Computed values

compound  space group  system  method  remark  result  measured
Y5Rh2Pd  Fmmm  neutral interstitial N atom, 32-atom supercell, referenced to the pure elements  PBEsol  doubtful: it relaxed to a cell whose proportions differ from the given one's by over 8%  defect formation energy -2.65 eV  -
Sc7BCl12  R-3  Mg incorporated on the Sc sublattice (next to 6 Cl), 1 of 14 replaced  r²SCAN  -  density of states within about 0.4 eV of the Fermi level 0.399 states/eV per atom  -
CsRbCuAuCl6  I-4m2  -  PBEsol  doubtful: two programs disagree under PBEsol  reflectance at 589 nm 11.97 %; extinction coefficient at 589 nm 0.785  -
VPt8  -  (110) slab, about 12 Å thick, with nickel in place of the outermost platinum  r²SCAN  doubtful  net moment 0.24 μB per atom  -
Ni2Co3RuSi4  P2/m  -  MACE-MPA-0 (machine-learned potential)  -  volume 12.3 Å³ per atom  -
GeS  Amm2  Sn substituting for Ge (4-fold site), 1 in 12  r²SCAN+rVV10  -  density of states within about 0.4 eV of the Fermi level 0.068 states/eV per atom  -
Ta3Zn2N  P4_132  (001)-oriented surface, 6.9 Å thick layer  r²SCAN  -  surface energy 2.91 J/m²  -
Ga2NP  Cm  -  PBEsol  -  computed gap between filled and empty levels 0.000 eV  -
Ti3MoIr  Cmcm  (001)-oriented surface, 6.6 Å thick layer  r²SCAN+SOC  -  work function 4.54 eV  -
NbGe  P2_13  (001)-oriented surface, 12.7 Å thick layer  PBEsol  -  density of states within about 0.2 eV of the Fermi level 0.528 states/eV per atom  -
TiCoSn  Pnma  (010)-oriented surface, 8.1 Å thick layer  r²SCAN  -  work function 4.19 eV  -
Ba6Pt2PdAu  R3  neutral Pd interstitial, 30-atom supercell, referenced to the pure elements  rev-vdW-DF2  doubtful: it includes the strain energy of another functional's geometry  defect formation energy -0.48 eV  -
IrAgCu6  P4/mmm  neutral Cu vacancy (next to 4 Ag and 8 Cu), 32-atom cell, from the pure elements  r²SCAN+SOC  doubtful: it includes the strain energy of another functional's geometry  defect formation energy 0.77 eV  -
MnSn2O2Cl2  -  2D sheet  AM05  -  ionization potential 4.69 eV  -
CrIr4  I4/m  (001)-oriented surface, 9.4 Å thick layer  MS1  doubtful: it includes the strain energy of another functional's geometry  surface energy 3.01 J/m²  -
aluminium selenide  I4_1md  -  HSE06  -  computed widest gap near the Fermi level 3.518 eV; computed gap between filled and empty levels 3.518 eV  Al2Se3 (defect wurtzite, P63mc): band gap 3.1 eV (300 K)